Computed values

At the B3LYP level, a neutral I vacancy in CsCl-type TlI (Pm-3m) (32-atom cell) (remark: doubtful: the k-mesh, or the interpolation on it, may be too coarse) shows a calculated widest gap near the Fermi level of 2.210 eV. In the lab, undoped TlI (Cmcm) shows a band gap of 2.8 eV.
At the DFT (LDA) level, the point defect Na_Mg in CaMg₃O₈ (R-3) (sublattice concentration 1/12) shows a calculated widest gap near the Fermi level of 3.336 eV and a calculated gap between filled and empty levels of 0.000 eV.